Q: What does r2SCAN (Freysoldt) give for fourfold-coordinated vacancy adjacent to Al in a 3 nm HfO₂ film on 1.4 nm of SiO₂ with a +0.4 V dipole?
A: The base-10 logarithm of the threshold voltage drift in millivolts is -0.434, the log₁₀[Jg/(A/cm²)] is -3.93 and the base-10 logarithm of the telegraph noise in µV is 2.69.

Q: What does Band-to-band tunnelling model with HSE06 gap and PBE momentum matrix elements give for 30 µm of 3C-GaN, doped to 2e15 cm⁻³ (remark: an upper limit)?
A: The log10(J_tunnel) at VBR is -20 A/cm².